Task: estimate the r²SCAN result for VPdPt2 (P4/mmm, tetragonal).
Answer: lightness (L*) 86, a* (CIELAB colour) -4, b* (CIELAB color) -1 and chroma in the CIE L*a*b* colour space 5

Task: estimate the r²SCAN+rVV10 result for C3H6ClNO (P2_1/c, monoclinic).
Answer: average Bader charge of C 0.55 e, average Bader charge of H 0.22 e, average Bader charge of O -1.27 e, average Bader charge of N -1.37 e and average Bader charge of Cl -0.32 e

Task: estimate the r²SCAN result for Sc3IrIn3Sn2 (P-62m, hexagonal).
Answer: lightness (L*) 75, a* (CIELAB colour) 0.00, b* (CIELAB color) -6 and chroma in the CIE L*a*b* colour space 6

Task: estimate the r²SCAN result for YAg2BiSe4 (P2/m, monoclinic).
Answer: computed lowest direct bandgap including spin-orbit interaction 0.94 eV

Q: What does r²SCAN give for Hf2Cu2Zn (P4/mbm, tetragonal)?
A: The formation enthalpy is -0.18 eV per atom.

Task: estimate the r²SCAN+U+rVV10 result for KNiScCl6 (P312, trigonal).
Answer: Cl 3p-band center vs. VBM (occupied states) -1.56 eV

Task: estimate the r²SCAN+rVV10 result for C12H14ClNO2S (P-1, triclinic).
Answer: nitrogen electric field gradient (V_zz) -7.08 ×10²¹ V/m², EFG asymmetry parameter η at the N site 0.53, abs(C_Q) for N 3.50 MHz, highest NQR transition frequency for N 3.09 MHz, sulfur electric field gradient (V_zz) 19.6 ×10²¹ V/m² and EFG asymmetry parameter η at the S site 0.97

Task: estimate the r²SCAN result for Ti2MnIr2AuAl2 (P-4m2).
Answer: unscreened intraband plasma energy 3.34 eV, first (lowest) plasmon energy 18.91 eV, solar absorptance of an opaque sample 49 %, visible light transmittance of a 10 nm film 17 %, energy width ΔE of the hyperbolic window 0.00 eV and interband ε_2 averaged over 800–2500 nm 24

Q: What does r²SCAN give for MgRuIrSi (F-43m)?
A: The single-crystal elastic constant C11 is 417 GPa, the single-crystal elastic constant C12 is 133 GPa and the single-crystal elastic constant C44 is 96.7 GPa.

Q: What does r²SCAN give for Ni2CoTe2 (Ibam)?
A: The magnetic moment per atom is 0.00 μB/atom.

Task: estimate the r²SCAN result for Ni3Ga2Al (P4/mmm, tetragonal).
Answer: single-crystal elastic constant C11 210 GPa, single-crystal elastic constant C12 163 GPa, single-crystal elastic constant C13 160 GPa, single-crystal elastic constant C33 214 GPa, single-crystal elastic constant C44 110 GPa and single-crystal elastic constant C66 113 GPa

Q: What does r²SCAN give for ordered Ba0.5Sr0.5La2O4 (Pmc2_1, orthorhombic)?
A: The electron occupation of the 5p subshell per barium atom is 5.9, the Ba 5p-band center vs. VBM (occupied states) is -10.90 eV, the electron occupation of the 5d subshell per lanthanum atom is 1.2, the La 5d-band center vs. VBM (occupied states) is -1.71 eV, the electron occupation of the 4f subshell per lanthanum atom is 0.2 and the La 4f-band center vs. VBM (occupied states) is -0.85 eV.